DFT results

## Rh3In3Ge4 [Im-3m], spin-orbit: if heavy
r2SCAN results
lowest principal value of ρ<sub>e</sub>-ph at room temperature from r2SCAN with any correction for spin-orbit interaction: 33.91 μΩ·cm
ratio of worst-direction to best-direction resistivity in r2SCAN, after any SOC correction: 1.00
r2SCAN Ziman electron-phonon resistivity at 77 K, SOC-corrected where applicable: 5.87 μΩ·cm
(1/ρ)(dρ/dT) of the phonon-limited resistivity at room temperature in r2SCAN with any SOC correction: 0.355 % per K
τ<sub>Drude</sub> (300 K, r2SCAN, SOC-corrected where applicable): 13.0 fs
plasma energy ħω_p (r2SCAN): 3.33 eV

## TcSi [#187], spin-orbit: if heavy
r2SCAN results
lowest principal value of ρ<sub>e</sub>-ph at room temperature from r2SCAN with any correction for spin-orbit interaction: 12.39 μΩ·cm
ratio of worst-direction to best-direction resistivity in r2SCAN, after any SOC correction: 3.92
r2SCAN Ziman electron-phonon resistivity at 77 K, SOC-corrected where applicable: 1.94 μΩ·cm
(1/ρ)(dρ/dT) of the phonon-limited resistivity at room temperature in r2SCAN with any SOC correction: 0.385 % per K
τ<sub>Drude</sub> (300 K, r2SCAN, SOC-corrected where applicable): 11.8 fs
plasma frequency ω<sub>p</sub> (r²SCAN, with any spin-orbit correction): 5.02 eV

## Sc9Mg3O2 [P-3m1]
r2SCAN results
lowest principal value of ρ<sub>e</sub>-ph at room temperature from r2SCAN with any correction for spin-orbit interaction: 71.67 μΩ·cm

## YSc<sub>2</sub>Al<sub>9</sub> [#123], spin-orbit: if heavy
r2SCAN results
lowest principal value of ρ<sub>e</sub>-ph at room temperature from r2SCAN with any correction for spin-orbit interaction: 7.33 μΩ·cm
ratio of worst-direction to best-direction resistivity in r2SCAN, after any SOC correction: 1.05
r2SCAN Ziman electron-phonon resistivity at 77 K, SOC-corrected where applicable: 0.63 μΩ·cm
(1/ρ)(dρ/dT) of the phonon-limited resistivity at room temperature in r2SCAN with any SOC correction: 0.402 % per K
τ<sub>Drude</sub> (300 K, r2SCAN, SOC-corrected where applicable): 19.9 fs
plasma frequency ω<sub>p</sub> (r²SCAN, with any spin-orbit correction): 5.74 eV

## MgZr<sub>2</sub>H<sub>6</sub> [#166], spin-orbit: if heavy
r2SCAN results
lowest principal value of ρ<sub>e</sub>-ph at room temperature from r2SCAN with any correction for spin-orbit interaction: 9.87 μΩ·cm
ratio of worst-direction to best-direction resistivity in r2SCAN, after any SOC correction: 19.79
r2SCAN Ziman electron-phonon resistivity at 77 K, SOC-corrected where applicable: 1.61 μΩ·cm
(1/ρ)(dρ/dT) of the phonon-limited resistivity at room temperature in r2SCAN with any SOC correction: 0.430 % per K
τ<sub>Drude</sub> (300 K, r2SCAN, SOC-corrected where applicable): 20.5 fs
plasma frequency ω<sub>p</sub> (r²SCAN, with any spin-orbit correction): 4.07 eV

## Cu6BeSe2 [P-4m2], spin-orbit: if heavy
r2SCAN results
lowest principal value of ρ<sub>e</sub>-ph at room temperature from r2SCAN with any correction for spin-orbit interaction: 18.74 μΩ·cm
ratio of worst-direction to best-direction resistivity in r2SCAN, after any SOC correction: 9.54
r2SCAN Ziman electron-phonon resistivity at 77 K, SOC-corrected where applicable: 4.51 μΩ·cm
(1/ρ)(dρ/dT) of the phonon-limited resistivity at room temperature in r2SCAN with any SOC correction: 0.362 % per K
τ<sub>Drude</sub> (300 K, r2SCAN, SOC-corrected where applicable): 25.7 fs
plasma frequency ω<sub>p</sub> (r²SCAN, with any spin-orbit correction): 2.67 eV

## 2H-silver
r2SCAN results
lowest principal value of ρ<sub>e</sub>-ph at room temperature from r2SCAN with any correction for spin-orbit interaction: 1.94 μΩ·cm

## Al<sub>2</sub>B<sub>3</sub> [#166]
r2SCAN results
lowest principal value of ρ<sub>e</sub>-ph at room temperature from r2SCAN with any correction for spin-orbit interaction: 5.76 μΩ·cm

## Zr2MoN2 [I4/mmm], spin-orbit: if heavy
r2SCAN results
lowest principal value of ρ<sub>e</sub>-ph at room temperature from r2SCAN with any correction for spin-orbit interaction: 13.47 μΩ·cm
ratio of worst-direction to best-direction resistivity in r2SCAN, after any SOC correction: 20.76
r2SCAN Ziman electron-phonon resistivity at 77 K, SOC-corrected where applicable: 1.88 μΩ·cm
(1/ρ)(dρ/dT) of the phonon-limited resistivity at room temperature in r2SCAN with any SOC correction: 0.421 % per K
τ<sub>Drude</sub> (300 K, r2SCAN, SOC-corrected where applicable): 9.0 fs
plasma frequency ω<sub>p</sub> (r²SCAN, with any spin-orbit correction): 5.24 eV

## LiTi<sub>5</sub>C<sub>4</sub>O<sub>2</sub> [#164], spin-orbit: if heavy
r2SCAN results
lowest principal value of ρ<sub>e</sub>-ph at room temperature from r2SCAN with any correction for spin-orbit interaction: 10.41 μΩ·cm
ratio of worst-direction to best-direction resistivity in r2SCAN, after any SOC correction: 84.78
r2SCAN Ziman electron-phonon resistivity at 77 K, SOC-corrected where applicable: 0.63 μΩ·cm
phonon-limited TCR at room temperature: 0.529 % per K
τ<sub>Drude</sub> (300 K, r2SCAN, SOC-corrected where applicable): 30.7 fs
plasma frequency ω<sub>p</sub> (r²SCAN, with any spin-orbit correction): 3.21 eV

## Zr<sub>2</sub>CO [#166], spin-orbit: if heavy
r2SCAN results
lowest principal value of ρ<sub>e</sub>-ph at room temperature from r2SCAN with any correction for spin-orbit interaction: 12.95 μΩ·cm
ratio of worst-direction to best-direction resistivity in r2SCAN, after any SOC correction: 3.36
r2SCAN Ziman electron-phonon resistivity at 77 K, SOC-corrected where applicable: 1.42 μΩ·cm
(1/ρ)(dρ/dT) of the phonon-limited resistivity at room temperature in r2SCAN with any SOC correction: 0.424 % per K
τ<sub>Drude</sub> (300 K, r2SCAN, SOC-corrected where applicable): 8.5 fs
plasma frequency ω<sub>p</sub> (r²SCAN, with any spin-orbit correction): 5.85 eV

## LiCo<sub>3</sub>Ni<sub>4</sub>Si<sub>14</sub> [#71], spin-orbit: if heavy
r2SCAN results
lowest principal value of ρ<sub>e</sub>-ph at room temperature from r2SCAN with any correction for spin-orbit interaction: 6.81 μΩ·cm
ratio of worst-direction to best-direction resistivity in r2SCAN, after any SOC correction: 1.26
r2SCAN Ziman electron-phonon resistivity at 77 K, SOC-corrected where applicable: 0.64 μΩ·cm
(1/ρ)(dρ/dT) of the phonon-limited resistivity at room temperature in r2SCAN with any SOC correction: 0.423 % per K
τ<sub>Drude</sub> (300 K, r2SCAN, SOC-corrected where applicable): 30.5 fs
plasma frequency ω<sub>p</sub> (r²SCAN, with any spin-orbit correction): 4.64 eV

## Y3RuO [Pnma], spin-orbit: if heavy
r2SCAN results
lowest principal value of ρ<sub>e</sub>-ph at room temperature from r2SCAN with any correction for spin-orbit interaction: 83.59 μΩ·cm
ratio of worst-direction to best-direction resistivity in r2SCAN, after any SOC correction: 1.41
r2SCAN Ziman electron-phonon resistivity at 77 K, SOC-corrected where applicable: 18.02 μΩ·cm
(1/ρ)(dρ/dT) of the phonon-limited resistivity at room temperature in r2SCAN with any SOC correction: 0.357 % per K
τ<sub>Drude</sub> (300 K, r2SCAN, SOC-corrected where applicable): 15.6 fs
plasma frequency ω<sub>p</sub> (r²SCAN, with any spin-orbit correction): 1.75 eV

## NbZn<sub>2</sub>Al [#123], spin-orbit: if heavy
r2SCAN results
lowest principal value of ρ<sub>e</sub>-ph at room temperature from r2SCAN with any correction for spin-orbit interaction: 7.30 μΩ·cm
ratio of worst-direction to best-direction resistivity in r2SCAN, after any SOC correction: 1.04
ρ<sub>ph</sub>(77 K) from Ziman's resistivity formula: 0.78 μΩ·cm
(1/ρ)(dρ/dT) of the phonon-limited resistivity at room temperature in r2SCAN with any SOC correction: 0.386 % per K
τ<sub>Drude</sub> (300 K, r2SCAN, SOC-corrected where applicable): 27.8 fs
plasma frequency ω<sub>p</sub> (r²SCAN, with any spin-orbit correction): 4.88 eV

## Sc<sub>3</sub>B<sub>4</sub>S [#187], spin-orbit: if heavy
r2SCAN results
lowest principal value of ρ<sub>e</sub>-ph at room temperature from r2SCAN with any correction for spin-orbit interaction: 13.53 μΩ·cm
ratio of worst-direction to best-direction resistivity in r2SCAN, after any SOC correction: 2.26
r2SCAN Ziman electron-phonon resistivity at 77 K, SOC-corrected where applicable: 0.54 μΩ·cm
phonon-limited TCR at room temperature: 0.521 % per K
τ<sub>Drude</sub> (300 K, r2SCAN, SOC-corrected where applicable): 17.1 fs
plasma frequency ω<sub>p</sub> (r²SCAN, with any spin-orbit correction): 4.15 eV

## Sc<sub>7</sub>B<sub>8</sub>O<sub>3</sub> [#187]
r2SCAN results
lowest principal value of ρ<sub>e</sub>-ph at room temperature from r2SCAN with any correction for spin-orbit interaction: 18.36 μΩ·cm

## Ba<sub>2</sub>Nb<sub>5</sub>O<sub>9</sub> [#123], spin-orbit: if heavy
r2SCAN results
lowest principal value of ρ<sub>e</sub>-ph at room temperature from r2SCAN with any correction for spin-orbit interaction: 17.02 μΩ·cm
ratio of worst-direction to best-direction resistivity in r2SCAN, after any SOC correction: 6.42
ρ<sub>ph</sub>(77 K) from Ziman's resistivity formula: 1.65 μΩ·cm
(1/ρ)(dρ/dT) of the phonon-limited resistivity at room temperature in r2SCAN with any SOC correction: 0.450 % per K
τ<sub>Drude</sub> (300 K, r2SCAN, SOC-corrected where applicable): 21.8 fs
plasma frequency ω<sub>p</sub> (r²SCAN, with any spin-orbit correction): 3.08 eV

## CuGa<sub>2</sub> [#225], spin-orbit: if heavy
r2SCAN results
lowest principal value of ρ<sub>e</sub>-ph at room temperature from r2SCAN with any correction for spin-orbit interaction: 6.17 μΩ·cm
ratio of worst-direction to best-direction resistivity in r2SCAN, after any SOC correction: 1.00
r2SCAN Ziman electron-phonon resistivity at 77 K, SOC-corrected where applicable: 1.09 μΩ·cm
(1/ρ)(dρ/dT) of the phonon-limited resistivity at room temperature in r2SCAN with any SOC correction: 0.354 % per K
τ<sub>Drude</sub> (300 K, r2SCAN, SOC-corrected where applicable): 9.5 fs
plasma frequency ω<sub>p</sub> (r²SCAN, with any spin-orbit correction): 9.13 eV

## Sc<sub>2</sub>CdZn [#225], spin-orbit: if heavy
r2SCAN results
lowest principal value of ρ<sub>e</sub>-ph at room temperature from r2SCAN with any correction for spin-orbit interaction: 19.99 μΩ·cm
ratio of worst-direction to best-direction resistivity in r2SCAN, after any SOC correction: 1.00
r2SCAN Ziman electron-phonon resistivity at 77 K, SOC-corrected where applicable: 3.41 μΩ·cm
(1/ρ)(dρ/dT) of the phonon-limited resistivity at room temperature in r2SCAN with any SOC correction: 0.358 % per K
τ<sub>Drude</sub> (300 K, r2SCAN, SOC-corrected where applicable): 12.2 fs
plasma frequency ω<sub>p</sub> (r²SCAN, with any spin-orbit correction): 4.47 eV

## Ti<sub>3</sub>MoC<sub>4</sub> [#166], spin-orbit: if heavy
r2SCAN results
lowest principal value of ρ<sub>e</sub>-ph at room temperature from r2SCAN with any correction for spin-orbit interaction: 35.44 μΩ·cm
ratio of worst-direction to best-direction resistivity in r2SCAN, after any SOC correction: 8.76
r2SCAN Ziman electron-phonon resistivity at 77 K, SOC-corrected where applicable: 2.53 μΩ·cm
phonon-limited TCR at room temperature: 0.523 % per K
τ<sub>Drude</sub> (300 K, r2SCAN, SOC-corrected where applicable): 29.3 fs
plasma frequency ω<sub>p</sub> (r²SCAN, with any spin-orbit correction): 1.82 eV

## YZrAl<sub>6</sub> [#123], spin-orbit: if heavy
r2SCAN results
lowest principal value of ρ<sub>e</sub>-ph at room temperature from r2SCAN with any correction for spin-orbit interaction: 11.10 μΩ·cm
ratio of worst-direction to best-direction resistivity in r2SCAN, after any SOC correction: 1.02
r2SCAN Ziman electron-phonon resistivity at 77 K, SOC-corrected where applicable: 1.15 μΩ·cm
(1/ρ)(dρ/dT) of the phonon-limited resistivity at room temperature in r2SCAN with any SOC correction: 0.388 % per K
τ<sub>Drude</sub> (300 K, r2SCAN, SOC-corrected where applicable): 13.6 fs
plasma frequency ω<sub>p</sub> (r²SCAN, with any spin-orbit correction): 5.68 eV

## Sr<sub>3</sub>N [#167], spin-orbit: if heavy
r2SCAN results
lowest principal value of ρ<sub>e</sub>-ph at room temperature from r2SCAN with any correction for spin-orbit interaction: 12.26 μΩ·cm
ratio of worst-direction to best-direction resistivity in r2SCAN, after any SOC correction: 2.40
ρ<sub>ph</sub>(77 K) from Ziman's resistivity formula: 3.83 μΩ·cm
(1/ρ)(dρ/dT) of the phonon-limited resistivity at room temperature in r2SCAN with any SOC correction: 0.359 % per K
τ<sub>Drude</sub> (300 K, r2SCAN, SOC-corrected where applicable): 30.8 fs
plasma frequency ω<sub>p</sub> (r²SCAN, with any spin-orbit correction): 2.82 eV

## Zr<sub>4</sub>C<sub>3</sub> [#12], spin-orbit: if heavy
r2SCAN results
lowest principal value of ρ<sub>e</sub>-ph at room temperature from r2SCAN with any correction for spin-orbit interaction: 16.08 μΩ·cm
ratio of worst-direction to best-direction resistivity in r2SCAN, after any SOC correction: 2.50
r2SCAN Ziman electron-phonon resistivity at 77 K, SOC-corrected where applicable: 1.64 μΩ·cm
(1/ρ)(dρ/dT) of the phonon-limited resistivity at room temperature in r2SCAN with any SOC correction: 0.470 % per K
τ<sub>Drude</sub> (300 K, r2SCAN, SOC-corrected where applicable): 15.6 fs
plasma frequency ω<sub>p</sub> (r²SCAN, with any spin-orbit correction): 3.68 eV

## CuBe<sub>2</sub> [#227], spin-orbit: if heavy
r2SCAN results
lowest principal value of ρ<sub>e</sub>-ph at room temperature from r2SCAN with any correction for spin-orbit interaction: 4.77 μΩ·cm
ratio of worst-direction to best-direction resistivity in r2SCAN, after any SOC correction: 1.00
r2SCAN Ziman electron-phonon resistivity at 77 K, SOC-corrected where applicable: 0.31 μΩ·cm
(1/ρ)(dρ/dT) of the phonon-limited resistivity at room temperature in r2SCAN with any SOC correction: 0.484 % per K
τ<sub>Drude</sub> (300 K, r2SCAN, SOC-corrected where applicable): 29.6 fs
plasma frequency ω<sub>p</sub> (r²SCAN, with any spin-orbit correction): 5.89 eV

## ScZrTiB<sub>6</sub> [#183], spin-orbit: if heavy
r2SCAN results
lowest principal value of ρ<sub>e</sub>-ph at room temperature from r2SCAN with any correction for spin-orbit interaction: 7.62 μΩ·cm
ratio of worst-direction to best-direction resistivity in r2SCAN, after any SOC correction: 1.80
r2SCAN Ziman electron-phonon resistivity at 77 K, SOC-corrected where applicable: 0.26 μΩ·cm
(1/ρ)(dρ/dT) of the phonon-limited resistivity at room temperature in r2SCAN with any SOC correction: 0.545 % per K
τ<sub>Drude</sub> (300 K, r2SCAN, SOC-corrected where applicable): 29.7 fs
plasma frequency ω<sub>p</sub> (r²SCAN, with any spin-orbit correction): 4.29 eV

## NaAg<sub>2</sub> [#227], spin-orbit: if heavy
r2SCAN results
lowest principal value of ρ<sub>e</sub>-ph at room temperature from r2SCAN with any correction for spin-orbit interaction: 6.07 μΩ·cm
ratio of worst-direction to best-direction resistivity in r2SCAN, after any SOC correction: 1.00
r2SCAN Ziman electron-phonon resistivity at 77 K, SOC-corrected where applicable: 1.27 μΩ·cm
(1/ρ)(dρ/dT) of the phonon-limited resistivity at room temperature in r2SCAN with any SOC correction: 0.344 % per K
electron momentum relaxation time at room temperature (Drude model): 21.6 fs
plasma energy ħω_p (r2SCAN): 6.11 eV

## Ag<sub>2</sub>Al<sub>7</sub> [#162]
r2SCAN results
lowest principal value of ρ<sub>e</sub>-ph at room temperature from r2SCAN with any correction for spin-orbit interaction: 6.51 μΩ·cm
charge-carrier thermal conductivity κ<sub>e</sub> (300 K): 110 W/(m·K)

## CoNiBe<sub>2</sub> [#123]
r2SCAN results
lowest principal value of ρ<sub>e</sub>-ph at room temperature from r2SCAN with any correction for spin-orbit interaction: 5.79 μΩ·cm

## Ca<sub>7</sub>YPd<sub>8</sub> [#25]
r2SCAN results
lowest principal value of ρ<sub>e</sub>-ph at room temperature from r2SCAN with any correction for spin-orbit interaction: 6.10 μΩ·cm

## GaZr<sub>3</sub>N<sub>2</sub> [#194]
r2SCAN results
lowest principal value of ρ<sub>e</sub>-ph at room temperature from r2SCAN with any correction for spin-orbit interaction: 67.41 μΩ·cm

## ZnGa<sub>3</sub>As<sub>4</sub> [#121], spin-orbit: if heavy
r2SCAN results
lowest principal value of ρ<sub>e</sub>-ph at room temperature from r2SCAN with any correction for spin-orbit interaction: 26.61 μΩ·cm
ratio of worst-direction to best-direction resistivity in r2SCAN, after any SOC correction: 1.01
ρ<sub>ph</sub>(77 K) from Ziman's resistivity formula: 3.84 μΩ·cm
(1/ρ)(dρ/dT) of the phonon-limited resistivity at room temperature in r2SCAN with any SOC correction: 0.371 % per K
τ<sub>Drude</sub> (300 K, r2SCAN, SOC-corrected where applicable): 13.1 fs
plasma frequency ω<sub>p</sub> (r²SCAN, with any spin-orbit correction): 3.74 eV

## In<sub>2</sub>Se (indium(I) selenide) [#164], spin-orbit: if heavy
r2SCAN results
lowest principal value of ρ<sub>e</sub>-ph at room temperature from r2SCAN with any correction for spin-orbit interaction: 32.18 μΩ·cm
ratio of worst-direction to best-direction resistivity in r2SCAN, after any SOC correction: 1.37
r2SCAN Ziman electron-phonon resistivity at 77 K, SOC-corrected where applicable: 8.61 μΩ·cm
(1/ρ)(dρ/dT) of the phonon-limited resistivity at room temperature in r2SCAN with any SOC correction: 0.341 % per K
electron momentum relaxation time at room temperature (Drude model): 5.8 fs
plasma energy ħω_p (r2SCAN): 4.65 eV